{"formula": "FrZnI3(010)", "sg": "Cmc21, #36", "case": "14.7-Å-thick slab", "xc": "HSEsol", "ionisation energy [eV]": 6.62}
{"formula": "In2Al3P4Sb(010)", "sg": "Cm, #8", "case": "4.1-Å-thick slab", "xc": "PBEsol", "ionisation energy [eV]": 5.55}